Relaxed structures from a DFT study of the ligand transfer F* + SiCl(CH3)3 → Cl* + SiF(CH3)3, which hands Cl to a top Li atom (originally bonded to 5 F) on LiF(100)

They can include metastable forms and reference structures, such as a clean host or a free molecule. Learned potentials proposed many of the starting structures, and made any amorphous part.

A slab (C3ClF75H9Li75Si), relaxed in r2SCAN+rVV10 with the first 60 atoms held:
164
Lattice="11.5842 0 0 -5.4514 10.2214 0 0 0 27.5" pbc="T T F"
F 0 0 6
F 2.726 0.682 6
F 5.452 1.363 6
F 8.177 2.044 6
F -0.681 2.726 6
F 2.045 3.407 6
F 4.77 4.088 6
F 7.496 4.77 6
F -1.363 5.451 6
F 1.363 6.133 6
F 4.089 6.814 6
F 6.814 7.496 6
F -2.044 8.177 6
F 0.682 8.859 6
F 3.407 9.54 6
Li 7.155 0.34 6.057
Li 9.881 1.022 6.057
Li 1.022 1.703 6.057
Li 3.748 2.385 6.057
Li 6.473 3.066 6.057
Li 9.199 3.748 6.057
Li 0.341 4.429 6.057
Li 3.066 5.111 6.057
Li 5.792 5.792 6.057
Li -3.066 6.473 6.057
Li -0.341 7.155 6.058
Li 2.385 7.836 6.057
Li 5.111 8.518 6.057
Li -3.748 9.199 6.057
Li -1.022 9.881 6.057
Li 0 0 7.998
F 7.155 0.341 8.009
Li 2.725 0.681 7.998
F 9.881 1.022 8.008
Li 5.451 1.363 7.999
F 1.023 1.704 8.008
Li 8.177 2.044 7.998
F 3.748 2.385 8.009
Li -0.682 2.725 7.998
F 6.474 3.067 8.008
Li 2.044 3.407 7.998
F 9.2 3.748 8.008
Li 4.77 4.088 7.998
F 0.341 4.429 8.008
Li 7.495 4.77 7.998
F 3.067 5.111 8.009
Li -1.363 5.451 7.998
F 5.793 5.792 8.008
Li 1.363 6.133 7.998
F -3.066 6.474 8.008
Li 4.088 6.814 7.998
F -0.34 7.155 8.008
Li 6.814 7.495 7.998
F 2.385 7.837 8.009
Li -2.045 8.177 7.998
F 5.111 8.518 8.008
Li 0.681 8.858 7.998
F -3.747 9.199 8.008
Li 3.407 9.54 7.998
F -1.022 9.881 8.008
F 0 -0.001 9.995
Li 7.157 0.34 9.993
F 2.727 0.681 9.993
Li 9.881 1.021 9.993
F 5.452 1.363 9.994
Li 1.022 1.702 9.994
F 8.177 2.045 9.993
Li 3.748 2.385 9.993
F -0.682 2.726 9.993
Li 6.474 3.067 9.993
F 2.045 3.407 9.992
Li 9.199 3.748 9.993
F 4.771 4.088 9.994
Li 0.341 4.429 9.992
F 7.496 4.77 9.994
Li 3.068 5.111 9.994
F -1.362 5.451 9.993
Li 5.792 5.793 9.995
F 1.363 6.133 9.993
Li -3.067 6.474 9.994
F 4.089 6.815 9.994
Li -0.341 7.154 9.993
F 6.814 7.496 9.995
Li 2.387 7.836 9.993
F -2.043 8.177 9.993
Li 5.111 8.518 9.998
F 0.682 8.858 9.993
Li -3.748 9.199 9.994
F 3.408 9.54 9.994
Li -1.023 9.88 9.993
F 7.155 0.341 11.976
Li 2.724 0.68 11.988
F 9.878 1.024 11.978
Li 5.45 1.364 11.985
F 1.024 1.707 11.975
Li 8.179 2.046 11.986
F 3.749 2.384 11.979
Li -0.68 2.725 11.987
F 6.475 3.065 11.98
Li 2.045 3.406 11.987
F 9.199 3.747 11.979
Li 4.771 4.09 11.989
F 0.34 4.429 11.978
Li 7.495 4.773 11.99
F 3.065 5.108 11.975
Li -1.364 5.452 11.988
F 5.793 5.789 11.979
Li 1.363 6.13 11.986
F -3.064 6.472 11.977
Li 4.096 6.819 11.993
F -0.34 7.155 11.979
Li 6.808 7.5 11.995
F 2.383 7.837 11.977
Li -2.046 8.176 11.99
F 5.108 8.518 11.989
Li 0.681 8.857 11.985
F -3.744 9.2 11.977
Li 3.415 9.535 11.994
F -1.02 9.881 11.978
Li 6.132 10.214 11.994
Li 7.149 0.345 13.905
Li 9.897 1.019 13.92
Li 1.024 1.702 13.928
Li 3.748 2.384 13.929
Li 6.472 3.071 13.929
Li 9.199 3.75 13.929
Li 0.34 4.428 13.928
Li 3.068 5.107 13.923
Li 5.79 5.799 13.939
Li -3.069 6.476 13.93
Li -0.342 7.151 13.929
Li 2.399 7.821 13.915
Li -3.753 9.198 13.935
Li -1.028 9.881 13.925
F 0.006 0.014 13.967
F 2.729 0.682 13.99
F 5.455 1.361 13.995
F 8.179 2.041 13.997
F -0.682 2.728 13.992
F 2.044 3.406 13.99
F 4.771 4.084 13.99
F 7.497 4.768 13.991
F -1.362 5.451 13.991
F 1.362 6.131 13.992
F 4.078 6.802 13.977
F 6.825 7.491 13.979
F -2.04 8.177 13.992
Li 5.112 8.516 14.013
F 0.682 8.861 13.989
F 3.393 9.547 14.001
H 1.745 8.533 16.096
H 8.669 0.912 16.242
Cl 5.292 8.48 16.719
H 2.377 7.101 16.929
C 2.116 8.154 17.05
C 8.815 0.736 17.31
H 9.688 1.306 17.635
Si 3.557 9.147 17.678
H 7.94 1.133 17.832
H 1.288 8.212 17.762
C 3.84 8.845 19.492
H 3.98 7.782 19.694
H 4.725 9.375 19.848
H 2.982 9.189 20.075

A slab (C3ClF75H9Li75Si), relaxed in r2SCAN+rVV10 with the first 60 atoms held:
164
Lattice="11.5842 0 0 -5.4514 10.2214 0 0 0 27.5" pbc="T T F"
F 0 0 6
F 2.726 0.682 6
F 5.452 1.363 6
F 8.177 2.044 6
F -0.681 2.726 6
F 2.045 3.407 6
F 4.77 4.088 6
F 7.496 4.77 6
F -1.363 5.451 6
F 1.363 6.133 6
F 4.089 6.814 6
F 6.814 7.496 6
F -2.044 8.177 6
F 0.682 8.859 6
F 3.407 9.54 6
Li 7.155 0.34 6.057
Li 9.881 1.022 6.057
Li 1.022 1.703 6.057
Li 3.748 2.385 6.057
Li 6.473 3.066 6.057
Li 9.199 3.748 6.057
Li 0.341 4.429 6.057
Li 3.066 5.111 6.057
Li 5.792 5.792 6.057
Li -3.066 6.473 6.057
Li -0.341 7.155 6.058
Li 2.385 7.836 6.057
Li 5.111 8.518 6.057
Li -3.748 9.199 6.057
Li -1.022 9.881 6.057
Li 0 0 7.998
F 7.155 0.341 8.009
Li 2.725 0.681 7.998
F 9.881 1.022 8.008
Li 5.451 1.363 7.999
F 1.023 1.704 8.008
Li 8.177 2.044 7.998
F 3.748 2.385 8.009
Li -0.682 2.725 7.998
F 6.474 3.067 8.008
Li 2.044 3.407 7.998
F 9.2 3.748 8.008
Li 4.77 4.088 7.998
F 0.341 4.429 8.008
Li 7.495 4.77 7.998
F 3.067 5.111 8.009
Li -1.363 5.451 7.998
F 5.793 5.792 8.008
Li 1.363 6.133 7.998
F -3.066 6.474 8.008
Li 4.088 6.814 7.998
F -0.34 7.155 8.008
Li 6.814 7.495 7.998
F 2.385 7.837 8.009
Li -2.045 8.177 7.998
F 5.111 8.518 8.008
Li 0.681 8.858 7.998
F -3.747 9.199 8.008
Li 3.407 9.54 7.998
F -1.022 9.881 8.008
F 0.001 0 9.994
Li 7.156 0.342 9.995
F 2.725 0.682 9.993
Li 9.88 1.023 9.995
F 5.452 1.363 9.994
Li 1.022 1.703 9.993
F 8.177 2.045 9.995
Li 3.749 2.385 9.993
F -0.681 2.726 9.993
Li 6.474 3.066 9.998
F 2.044 3.407 9.992
Li 9.199 3.747 9.995
F 4.771 4.088 9.994
Li 0.34 4.429 9.993
F 7.496 4.77 9.994
Li 3.068 5.11 9.992
F -1.362 5.452 9.993
Li 5.793 5.791 9.993
F 1.363 6.133 9.993
Li -3.066 6.473 9.994
F 4.089 6.815 9.992
Li -0.341 7.155 9.992
F 6.814 7.496 9.993
Li 2.385 7.837 9.992
F -2.044 8.177 9.992
Li 5.111 8.519 9.993
F 0.681 8.858 9.993
Li -3.748 9.199 9.992
F 3.408 9.54 9.993
Li -1.021 9.882 9.994
Li -0.001 0.001 11.989
F 7.156 0.337 11.978
Li 2.726 0.68 11.987
F 9.884 1.02 11.978
Li 5.458 1.367 11.993
F 1.023 1.704 11.98
Li 8.171 2.048 11.998
F 3.745 2.386 11.976
Li -0.684 2.725 11.99
F 6.471 3.068 11.988
Li 2.044 3.405 11.984
F 9.203 3.749 11.978
Li 4.778 4.084 11.992
F 0.343 4.43 11.979
Li 7.495 4.762 11.993
F 3.066 5.111 11.974
Li -1.365 5.45 11.989
F 5.79 5.794 11.976
Li 1.36 6.135 11.984
F -3.065 6.478 11.976
Li 4.09 6.816 11.984
F -0.34 7.155 11.978
Li 6.816 7.496 11.987
F 2.386 7.835 11.978
Li -2.044 8.177 11.987
F 5.111 8.517 11.979
Li 0.682 8.861 11.988
F -3.749 9.2 11.979
Li 3.407 9.542 11.99
F -1.025 9.878 11.976
Li 7.152 0.346 13.936
Li 9.879 1.023 13.93
Li 1.021 1.702 13.93
Li 3.758 2.373 13.918
Li 9.193 3.747 13.937
Li 0.336 4.429 13.928
Li 3.06 5.115 13.902
Li 5.811 5.789 13.916
Li -3.063 6.473 13.925
Li -0.341 7.155 13.928
Li 2.383 7.841 13.926
Li 5.111 8.52 13.93
Li -3.748 9.2 13.929
Li -1.02 9.88 13.926
F 0 0 13.992
F 2.723 0.682 13.994
F 5.441 1.351 13.969
F 8.188 2.037 13.977
F -0.677 2.727 13.992
Li 6.474 3.066 14.012
F 2.047 3.409 13.994
F 4.755 4.098 14
F 7.502 4.785 13.97
F -1.359 5.454 13.991
F 1.366 6.132 13.992
F 4.087 6.812 13.991
F 6.813 7.498 13.994
F -2.045 8.177 13.992
F 0.682 8.855 13.99
F 3.408 9.535 13.992
H 3.215 3.362 16.194
H 4.755 5.915 16.154
Cl 6.632 2.969 16.711
C 3.483 3.177 17.236
C 5.148 5.773 17.163
H 6.167 6.164 17.195
H 3.527 2.098 17.394
Si 5.09 3.991 17.69
H 4.537 6.38 17.837
H 2.674 3.574 17.856
C 5.449 3.815 19.506
H 5.471 2.764 19.802
H 6.414 4.256 19.761
H 4.68 4.317 20.098

A slab (C3ClF75H9Li75Si), relaxed in r2SCAN+rVV10 with the first 60 atoms held:
164
Lattice="11.5842 0 0 -5.4514 10.2214 0 0 0 27.5" pbc="T T F"
F 0 0 6
F 2.726 0.682 6
F 5.452 1.363 6
F 8.177 2.044 6
F -0.681 2.726 6
F 2.045 3.407 6
F 4.77 4.088 6
F 7.496 4.77 6
F -1.363 5.451 6
F 1.363 6.133 6
F 4.089 6.814 6
F 6.814 7.496 6
F -2.044 8.177 6
F 0.682 8.859 6
F 3.407 9.54 6
Li 7.155 0.34 6.057
Li 9.881 1.022 6.057
Li 1.022 1.703 6.057
Li 3.748 2.385 6.057
Li 6.473 3.066 6.057
Li 9.199 3.748 6.057
Li 0.341 4.429 6.057
Li 3.066 5.111 6.057
Li 5.792 5.792 6.057
Li -3.066 6.473 6.057
Li -0.341 7.155 6.058
Li 2.385 7.836 6.057
Li 5.111 8.518 6.057
Li -3.748 9.199 6.057
Li -1.022 9.881 6.057
Li 0 0 7.998
F 7.155 0.341 8.009
Li 2.725 0.681 7.998
F 9.881 1.022 8.008
Li 5.451 1.363 7.999
F 1.023 1.704 8.008
Li 8.177 2.044 7.998
F 3.748 2.385 8.009
Li -0.682 2.725 7.998
F 6.474 3.067 8.008
Li 2.044 3.407 7.998
F 9.2 3.748 8.008
Li 4.77 4.088 7.998
F 0.341 4.429 8.008
Li 7.495 4.77 7.998
F 3.067 5.111 8.009
Li -1.363 5.451 7.998
F 5.793 5.792 8.008
Li 1.363 6.133 7.998
F -3.066 6.474 8.008
Li 4.088 6.814 7.998
F -0.34 7.155 8.008
Li 6.814 7.495 7.998
F 2.385 7.837 8.009
Li -2.045 8.177 7.998
F 5.111 8.518 8.008
Li 0.681 8.858 7.998
F -3.747 9.199 8.008
Li 3.407 9.54 7.998
F -1.022 9.881 8.008
F 0 0.001 9.993
Li 7.156 0.34 9.991
F 2.725 0.681 9.992
Li 9.882 1.022 9.992
F 5.451 1.362 9.992
Li 1.023 1.703 9.992
F 8.179 2.044 9.992
Li 3.748 2.386 9.992
F -0.68 2.726 9.993
Li 6.474 3.068 9.99
F 2.044 3.408 9.993
Li 9.2 3.749 9.993
F 4.77 4.09 9.994
Li 0.341 4.43 9.992
F 7.496 4.771 9.994
Li 3.067 5.112 9.994
F -1.362 5.452 9.994
Li 5.793 5.793 9.998
F 1.362 6.132 9.994
Li -3.067 6.474 9.996
F 4.089 6.813 9.994
Li -0.34 7.155 9.994
F 6.815 7.495 9.995
Li 2.386 7.836 9.995
F -2.044 8.177 9.995
Li 5.111 8.516 9.995
F 0.681 8.859 9.994
Li -3.749 9.197 9.995
F 3.407 9.541 9.993
Li -1.023 9.879 9.993
F 7.155 0.342 11.979
Li 2.724 0.679 11.986
F 9.881 1.024 11.979
Li 5.45 1.362 11.983
F 1.022 1.704 11.979
Li 8.181 2.045 11.981
F 3.746 2.382 11.973
Li -0.679 2.726 11.986
F 6.475 3.062 11.968
Li 2.044 3.411 11.987
F 9.202 3.747 11.975
Li 4.771 4.098 11.989
F 0.34 4.43 11.979
Li 7.492 4.778 11.99
F 3.064 5.109 11.98
Li -1.363 5.454 11.988
F 5.793 5.789 11.987
Li 1.365 6.134 11.992
F -3.063 6.473 11.981
Li 4.095 6.811 11.997
F -0.34 7.155 11.981
Li 6.81 7.489 11.999
F 2.382 7.839 11.978
Li -2.046 8.175 11.992
F 5.11 8.521 11.978
Li 0.681 8.857 11.99
F -3.745 9.202 11.979
Li 3.409 9.538 11.989
F -1.021 9.881 11.98
Li -5.451 10.219 11.989
Li 7.157 0.339 13.924
Li 9.885 1.02 13.927
Li 1.02 1.703 13.929
Li 3.731 2.387 13.91
Li 6.472 3.073 13.889
Li 9.208 3.755 13.92
Li 0.345 4.432 13.929
Li 3.073 5.115 13.94
Li -3.075 6.472 13.939
Li -0.341 7.155 13.932
Li 2.389 7.836 13.931
Li 5.112 8.512 13.934
Li -3.749 9.197 13.93
Li -1.024 9.881 13.932
F 0.002 0.004 13.99
F 2.728 0.683 13.992
F 5.453 1.368 13.995
F 8.175 2.046 13.993
F -0.682 2.727 13.992
F 2.041 3.407 13.991
F 4.766 4.071 13.976
F 7.504 4.754 13.976
F -1.362 5.452 13.996
Li 5.792 5.787 14.004
F 1.361 6.133 13.994
F 4.08 6.82 13.977
F 6.819 7.504 13.977
F -2.042 8.18 13.993
F 0.681 8.863 13.995
F 3.407 9.545 13.992
H 4.882 2.628 16.141
H 7.814 3.161 16.209
Cl 5.793 5.887 16.761
C 4.752 2.895 17.191
H 3.762 3.337 17.313
C 7.772 3.431 17.266
H 8.546 4.177 17.459
Si 6.09 4.06 17.738
H 4.786 1.971 17.775
H 8.01 2.535 17.846
C 5.981 4.428 19.558
H 4.998 4.824 19.82
H 6.73 5.163 19.857
H 6.146 3.518 20.14
